First-principles data

An O atom (bonded to 1 In, 2 Ga and 1 Zn; 2.88 Å from the defect) at an O vacancy with one H 4.1 Å away (charge +1; as H on metal; the missing O was bonded to 2 Ga and 1 Zn; the metals nearest to the vacant site are Zn at 2.0 Å, Ga at 2.5 Å, Ga at 3.3 Å, In at 3.6 Å and In at 3.7 Å) in low-density non-crystalline InGaZnO4 (mass density 4.75 g/cm³) was studied in r2SCAN meta-GGA (remark: such values missed their lab check; a learned potential made the glass; includes a lasting rearrangement of the glass), where its nuclear quadrupole coupling constant C_Q of ¹⁷O equals 1.15 MHz and its asymmetry parameter of the nuclear quadrupole interaction equals 0.16.

vanadium on In's site in free-standing monolayer InSe was studied in HSE06 hybrid DFT (remark: a charge is only barely stable; such values missed their lab check), where its (+/0) defect level above the top of the valence band equals 0.04 eV, its donor ionization energy (+/0) equals 2.23 eV and its absolute (+1/0) transition level (vacuum level = 0) equals -6.40 eV.

The boron-chlorine pair (BC–ClC) in 4H-SiC (4H polytype, charge +2, on the C site with 4 Si at 1.88 to 1.90 Å and the C site with 4 Si at 1.89 Å, atom: B with 4 Si at 1.85 to 1.94 Å, part of the defect) was studied in r2SCAN ΔSCF (remark: such values missed their lab check, which had only other elements), where its B 1s core-level shift with respect to B_Si in the -1 charge state equals -2.50 eV, its initial-state contribution to the B 1s core-level shift relative to substitutional B on the Si site in charge state -1 equals -2.27 eV and its final-state contribution to the B 1s core-level shift relative to B on the Si site in charge state -1 equals -0.23 eV.

An ordered monolayer of the phosphonic acid C10H6F17O3P (R-PO(OH)2 → RPO3* + H2, R = 1H,1H,2H,2H-perfluorodecyl) on Au(111) (clean surface) was studied in optB88-vdW on rev-vdW-DF2 geometries (remark: not checked against measurements; without the herringbone reconstruction; a small difference, which magnifies errors), where its ΔE per added molecule (2.29 → 2.75 molecules/nm², ΔE < 0 favorable) equals -0.6 eV and its ΔE per added molecule (2.75 → 3.43 molecules/nm², ΔE < 0 favorable) equals -0.1 eV.

Within r2SCAN meta-GGA, a periodically ordered alloy containing 1 Be_Ru per 16 Ru lattice sites in Ru (P6_3/mmc) (electrically neutral P-6m2 cell of Ru15Be, tensile test along [0001], fully relaxed apart from the imposed strain) (remark: run without spin, though a magnetic state lies lower at the highest stress) is found to have a transverse strain ε_⊥ orthogonal to [2-1-10] and the load under an applied tensile strain of 15% of -2.9 % and a transverse strain ε_⊥ orthogonal to [2-1-10] and the load under an applied tensile strain of 17.5% of -3.3 %.

C on B's site next to a vacancy of B in BN (F-43m) (charge -1, Cs symmetry) was studied in RPBE at r2SCAN's lattice, where its d_min(C–N) at the defect equals 1.400 angstrom.

SiH2F on the Ni/Si-terminated NiSi(010) surface (b < a < c setting) was studied in optB88-vdW//rev-vdW-DF2 (remark: the same calculation in rev-vdW-DF2 missed its lab check; a bond is so stretched that an adsorbate may be little more than its pieces; some starts fell apart, so it may be short-lived), where its formation energy relative to HF(g), SiH4(g) and H2(g) equals -2.03 eV.

Within DFT-LDA, the 8-formula-unit perovskite BaZrO3 cell containing 1 Ca in place of Zr and 1 vacant O site (configuration: lowest-energy found, stress: none, space group: Pm) (remark: not checked against measurements) is found to have a calculated bandgap energy of 2.7 eV.